compound; space group; system; theory; remark; result
amorphous SiO2 film surface with an areal OH density of 4.1/nm²; -; "reaction O-H* + RuO4 → O-RuO3(OH)* at a full inhibitor layer of butyl(dimethylamino)dimethylsilane (bound by SiMe2(nBu)(NMe2) + H* → SiC6H15* + C2H7N; 2.1 per nm²), 1.45 nm² surface unit cell, gas-phase pressure of 10 Pa"; transition-state theory on optB88-vdW//r2SCAN+rVV10; "not checked against measurements; one patch of a glass that a learned potential made; the product can fall back, so it assumes a further step that takes 1 s; the slab has a lower form; with estimated vibrations"; "log10 of the net rate per site in s⁻¹ at 150 °C, ignoring competing reactions -21.5; log10 of the net rate per site in s⁻¹ at 250 °C, ignoring competing reactions -19.7; log10 of the net rate per site in s⁻¹ at 350 °C, ignoring competing reactions -18.5"
reaction TiCpCl2* → TiCl2* + (Cp)* on Al-terminated Al3Ti(110); -; -; harmonic transition-state theory on RPBE//rev-vdW-DF2; "DFT didn't follow the whole path; an earlier saddle may be higher"; "log10 k_fwd (s⁻¹) at 200 °C 0.8; log10 k_fwd (s⁻¹) at 300 °C 3.1; log10 k_fwd (s⁻¹) at 400 °C 4.7; log10 of the reverse reaction rate per site in s⁻¹ at unit coverages and 300 °C 7.4"
adsorbate-free (10-10) surface of wurtzite-type ZnO; -; reaction HfCl4 → HfCl3* + Cl* (dissociative adsorption), surface supercell of 1.34 nm²; transition-state theory on HSE06-D3(BJ)//r2SCAN+rVV10; r2SCAN+rVV10 missed its lab check on barriers; "log10 of the rate constant in s⁻¹ from the adsorbed state at 100 °C 7.4; log10 of the rate constant in s⁻¹ from the adsorbed state at 200 °C 8.6; log10 of the rate constant in s⁻¹ from the adsorbed state at 300 °C 9.3; log10 of the rate constant in s⁻¹ from the adsorbed state at 400 °C 9.9"
Li + Mn system (two neutral atoms in free space); -; lowest state found, referenced to the free atoms; scalar-relativistic ωB97M-V; not checked against measurements; "pair interaction energy at an interatomic distance of 0.3 Å 704.2 eV; pair interaction energy at an interatomic distance of 0.35 Å 478.0 eV; pair interaction energy at an interatomic distance of 0.4 Å 336.4 eV; pair interaction energy at an interatomic distance of 0.45 Å 244.8 eV; pair interaction energy at an interatomic distance of 0.5 Å 183.2 eV; pair interaction energy at an interatomic distance of 0.6 Å 108.5 eV"
TiO2 in its rutile form; -; (110) film strained 50% of the way to the lattice of SnO2, space group Ima2; r2SCAN+rVV10; not checked against measurements; "proportion of the valence band edge derived from oxygen states 0.99; normalised weight w_Ti at the conduction band edge 0.95; normalised weight w_O at the conduction band edge 0.05"
RuCl2(CO)2(ads) → RuCl2(CO)(ads) + CO(ads) on O-covered Ru(0001), initial O coverage 9.8 atoms nm⁻²; -; A = 1.02 nm²; harmonic transition-state theory on RPBE//rev-vdW-DF2; the barrier may be too high, as the path starts above the reactants' lowest state; "log10 k_fwd (s⁻¹) at 200 °C 2.7; log10 k_fwd (s⁻¹) at 300 °C 4.5; log10 k_fwd (s⁻¹) at 400 °C 5.8"
bixbyite In2O3; Ia-3; Mo substitutional on In, indium site having 6 oxygen neighbours, mean distance 2.19 Å, excess of spin-up over spin-down worth 0 μB at charge +3 and 1 μB at charge +2; hybrid DFT (HSE06); such values missed their lab check; "Franck–Condon relaxation energy in charge state +3 after a vertical transition from charge state +2 0.88 eV; Huang-Rhys parameter for charge state +3, from the relaxed geometry of charge state +2 19; effective phonon energy ħΩ in charge state +3, along the +3/+2 configuration coordinate 42 meV; Franck–Condon relaxation energy in charge state +2 after a vertical transition from charge state +3 0.91 eV; Huang-Rhys parameter for charge state +2, from the relaxed geometry of charge state +3 20; effective phonon energy ħΩ in charge state +2, along the +3/+2 configuration coordinate 40 meV"
an O vacancy near the interface of Al2O3 on 4H-SiC(0001); -; 5.9 Å into the amorphous Al2O3 from interface 1, the Si face, (0001), of 4H-SiC against Al2O3, at a site bonded to 3 Al; HISS; "one site in one model; includes a wider rearrangement of the stack; not converged with the cell's size; a lower structure may be missing; the same calculation in HSE06 missed its lab check"; defect level (+2/0) above E_V of 4H-SiC 2.05 eV
clean C54-TiSi2(001); -; reaction Mo(C6H6)2 → C12H11Mo* + H* (by C-H scission), supercell area of 1.57 nm²; optB88-vdW//r2SCAN+rVV10; "not checked against measurements; a structure isn't fully relaxed; the slab has a lower form"; ΔE_r for forming the adsorbed products from the non-interacting reactants -2.79 eV
hexagonal La2O3; P-3m1; Hf on La's site, in its lowest form at each charge; DD-r2SCAN; not checked against measurements; "lowest of the three principal elastic dipole components, charge -1, Fermi level pinned to the VBM (positive = lattice dilation) -5.5 eV; intermediate principal component of the defect elastic dipole in charge state -1, Fermi energy at the valence-band maximum, positive for a defect that expands the host 0.3 eV; highest principal component of the elastic dipole tensor, P_max (charge state -1, Fermi level at the valence band maximum, positive for expansion of the host) 1.5 eV"
first intermediate in Si–N bond rupture by aqueous OH⁻ attack on a Si(NH2)3–N(CH3)SiH3 cluster representing SiCN; -; "3 further explicit waters, etchant at 1 mol/L, associative path; at this point: adduct"; ωB97M-V/SMD//B3LYP-D4; -; "Si-N WBO (bond to leaving group) 0.69; IAO charge on the central Si atom 1.68 e; IAO-derived partial atomic charge on the N being displaced -1.00 e; Wiberg bond index (WBI) for the new Si-O bond 0.44"
Pd5CdP; P4/mmm; r2SCAN-optimized geometry; LAK + Boltzmann transport with a constant mean free path; "the same calculation in r2SCAN missed its lab check; the mean Hall coefficient's sign depends on the scattering that is assumed"; "weak-field ordinary Hall coefficient at 295 K with the magnetic field along the a axis 3.39 ×10⁻¹⁰ m³/C; low-field ordinary Hall coefficient R_H at 295 K for B ∥ c 0.270 ×10⁻¹⁰ m³/C; direction-averaged ordinary low-field Hall coefficient R_H at 295 K (negative for electrons) 2.35 ×10⁻¹⁰ m³/C"
a-InGaZnO (In:Ga:Zn = 3:1:2); -; "O atom (bonded to 3 In and 1 Ga; 2.16 Å from the defect) at an O vacancy holding one H (charge +1; as H on metal; the missing O was bonded to 4 In; nearest metals In at 2.0 Å, In at 2.3 Å, In at 2.4 Å, In at 2.4 Å and In at 3.4 Å)"; DFT (r2SCAN); "not checked against measurements; a learned potential made the glass; the structure isn't a minimum in HSE06; includes a lasting rearrangement of the glass; without the cell's charged background, about 0.2 eV higher per unit of positive charge; with the core hole its sign may differ"; "initial-state contribution to the O 1s binding energy shift from the average over O atoms in the defect-free film 0.48 eV; initial-state ΔBE(O 1s) vs. the same atom without the defect -0.13 eV"
the reaction H2* → 2 H* on Ir(111) precovered with 13.6 F per nm²; -; 1.03 nm² cell; RPBE//rev-vdW-DF2; "it binds differently on the clean surface; the clean surface's value is doubtful"; change in transition-state energy from the clean surface, with both energies relative to the gas -0.32 eV
Ge DB with Ge_2O backbonding near the GeO2/Ge(001) interface; -; 0.9 Å into the Ge from interface 1, total charge 0, reaction: Ge-H + H′2 → Ge-H′ + HH′; RPBE + transition-state theory with a kT/h prefactor; "one path at one site in one model; an end point may not be fully relaxed; more than one step, with one saddle converged; not checked against measurements"; "log10 k_f (k_f in s⁻¹, ZPE-corrected) at 125 °C -15.4; log10 k_f (k_f in s⁻¹, ZPE-corrected) at 400 °C -3.6"
amorphous In-Zn oxide (In:Zn = 1:2); -; "Zn atom (neighbours O at 1.94, 1.99, 2.06 and 2.24 Å; H at 1.66 Å; nearest metal Zn at 2.76 Å; 1.66 Å from the defect) at interstitial H (charge 0; as H on metal; nearest metals Zn at 1.7 Å, Zn at 1.8 Å, In at 2.8 Å, Zn at 2.9 Å and Zn at 3.3 Å)"; LAK on r2SCAN geometries; "a learned potential made the glass; the structure isn't a minimum in HSE06; this form is never the stable one in HSE06"; "local s spin magnetization inside the PAW sphere -0.004 electrons; p spin population ρ_p inside the atom's PAW sphere 0.004 electrons; d component of the site-projected spin magnetisation (PAW sphere) 0.060 electrons"